First-principles data

Formula	Space group	System	Theory	Remark	Volume per atom [Å³/atom]
Pt5Sn	P-62m	-	PET-OMat-S (machine-learned potential)	-	16
CdHfN2	I41/amd	-	HSE06	-	13
PdAuZn	I4mm	-	HSE12s	doubtful: it relaxed to a cell whose proportions differ from the given one's by over 8%	15
F	R-3m	at 4.5 GPa	HSE06+D3	-	12
Mg2CdZnTe2Se2	Pmm2	-	r2SCAN	-	29
Mg3CdS4	P-43m	-	LDA	-	22
ScSbFe2O6	R3	-	PBEsol	not the ground state	11
Mn2CoGe	F-43m	-	LDA	-	11
LaSe2Cl2	C2/m	-	HSE06+D3(BJ)	-	28
Ba2SrV2O8	R-3m	-	r2SCAN	-	15
YPdP	F-43m	-	PET-OMAD-S+D3(BJ) (machine-learned potential)	-	19
Cd5ZnSeS3Te2	Cm	biaxially strained by -3% in the (010) plane	HISS+SOC	-	27
LaSc2Ga3	P4/mmm	biaxially strained by -1.6% in the (001) plane	rev-vdW-DF2	-	21
AlB2As3	P3m1	-	rMS-RPBEl	-	17
MgZnCdS3	P1	-	MACE-MPA-0 (machine-learned potential)	-	23
PtCu5	P2/m	-	EAM (force field)	-	12